Computed values

r2SCAN meta-GGA predicts that barium calcium carbonate (P2₁/m, No. 11) has an electric field gradient (EFG) Vzz at barium nuclei of 5.34 ×10²¹ V/m², a Ba-site field-gradient asymmetry parameter of 0.84, an absolute value of the nuclear quadrupole coupling constant of barium of 30.5 MHz, a highest NQR transition frequency for Ba of 16.9 MHz, an electric field gradient (EFG) Vzz at calcium nuclei of 1.00 ×10²¹ V/m² and a Ca-site field-gradient asymmetry parameter of 0.34. r2SCAN meta-GGA gives Sn₂Au₄Sr₃ (C2/m, No. 12) a resistivity × MFP, worst axis of 45.7 ×10⁻¹⁶ Ω m².